DFT results

Within rVV10, a two-dimensional structure of MnV2Br6 in C2/m, No. 12 (N = 2 layers) (remark: not the ground state) is found to have an average electron effective mass of 1.49 m_e.

the gamma-zirconium monohydride(101) surface (8.1-Å-thick slab) was studied in r2SCAN, where its average DOS within approximately ±0.2 eV of the Fermi level equals 0.783 states/eV per atom.

Within HISS+SOC, the NiAuSb(110) surface in F-43m, No. 216 (8.5-Å-thick slab) is found to have an average DOS within approximately ±0.2 eV of the Fermi level of 0.362 states/eV per atom.

A Cl atom occupying an As lattice site (8-fold site) in tungsten diarsenide (WAs2) in C2/m, No. 12 (on 1 of 24 sublattice sites) was studied in HSE06 (remark: doubtful: it includes the strain energy of another functional's geometry), where its ΔE_sub equals 1.76 eV.

HfMgAs2 in R-3m, No. 166 was studied in LDA, where its calculated band-gap energy equals 0.00 eV.

the CuGdS2(100) surface in P21/c, No. 14 (12.5-Å-thick slab) was studied in HSE06, where its calculated band-gap energy equals 1.85 eV.

Sn4Cd4Se5STe2 in I4mm, No. 107 was studied in r2SCAN, where its average DOS within approximately ±0.4 eV of the Fermi level equals 0.148 states/eV per atom and its ΔE_mix vs. P4mm Cd2Sn2Se3Te and P4mm Cd2Sn2S3Te equals 3.552 meV/atom.

Within r2SCANh, P substituting for O in Eu2OI2 in Ibam (1 in 6) is found to have a calculated maximum gap around the Fermi energy of 0.648 eV, a calculated ε(lowest unoccupied) − ε(highest occupied) of 0.174 eV, a net spin magnetic moment per cell of 83 μB and a maximum site-projected spin moment of 6.784 μB.

Within PBEsol+DMFT, As substituting for S (site 3 of 3) in TiSn3S7Se in R3m (1 in 14) is found to have a maximum long-time d-shell magnetic moment in the paramagnetic phase of 0.045 μB and a maximum instantaneous local moment of a d shell of 1.421 μB.

A (001) film of RhPtPd4 (about 13 Å thick (on the ordered crystal's own axes), with Ag for the outermost Pd) was studied in PBEsol, where its vacuum work function equals 4.77 eV.

Within r2SCAN, Ag8Y in I4/mmm, No. 139 is found to have a V/N of 18.6 A^3/atom.

A W atom occupying a Re lattice site in rhenium dioxytrifluoride (ReO2F3) in P21/c, No. 14 (on 1 of 8 sublattice sites) was studied in HSE06 (remark: doubtful), where its calculated maximum gap around the Fermi energy equals 3.261 eV.

ZrAg3NaSe4 in P-43m, No. 215 was studied in Hartree-Fock, where its bulk modulus B equals 15 GPa.

A neutral Ta vacancy in Ta3Ni in Pm-3n (32-atom cell) was studied in v2-sregTM, where its average DOS within approximately ±0.4 eV of the Fermi level equals 0.876 states/eV per atom.

A P atom occupying an O lattice site (3-fold site) in ordered Hf0.75Ti0.25O2 in P-43m, No. 215 (on 1 of 16 sublattice sites) was studied in r2SCAN, where its net spin magnetic moment per cell equals 0.999 μB and its maximum site-projected spin moment equals 0.304 μB.

Ca6IrAg5 in Cmmm was studied in r2SCAN+D3(BJ)-ATM, where its V/N equals 23.4 A^3/atom.

the BiNiIn(110) surface in F-43m, No. 216 (4.5-Å-thick slab) was studied in LDA, where its E_surf equals 0.90 J/m².

BiTi5Mg3O15 in P1, No. 1 (dopants close together) was studied in HSE06, where its calculated maximum gap around the Fermi energy equals 2.348 eV, its calculated ε(lowest unoccupied) − ε(highest occupied) equals 2.348 eV and its binding energy Eb of the defect pair (negative for attraction) equals -0.909 eV.

Cl substituting for Te (site 4 of 4) in Sb4AsTe7 in P-3m1 (3.57% Cl) was studied in rVV10, where its average DOS within approximately ±0.4 eV of the Fermi level equals 0.409 states/eV per atom.

Ba substituting for Rb (5-fold site) in RbSO2H in C2/m (1 in 8) was studied in PBEsol, where its net spin magnetic moment per cell equals 1 μB and its maximum site-projected spin moment equals 0.282 μB.

The (100) surface of PbSnO3 in C2/m (6.3 Å film) was studied in r2SCAN, where its ionization energy equals 6.98 eV.

the Zn2MgRb2Se4(010) surface in C2/m, No. 12 (8.0-Å-thick slab) was studied in PBEsol, where its electron affinity equals 2.99 eV.

Within r2SCAN, an Al atom occupying a Ni lattice site in Ni2PdPtSi2 in P4mm, No. 99 (on 1 of 8 sublattice sites) is found to have a ΔE_sub of 1.88 eV.

Within HISS, a neutral P vacancy in BaCuPS4 in I-4 (28-atom cell) is found to have a calculated maximum gap around the Fermi energy of 2.399 eV, a calculated ε(lowest unoccupied) − ε(highest occupied) of 0.677 eV, a net spin magnetic moment per cell of 1 μB and a maximum site-projected spin moment of 0.381 μB.